## tetragonal Hf2Cu2PbSiAs2 (P-4m2)
DFT-PBEsol results
volume per atom: 16.9 Å3/atom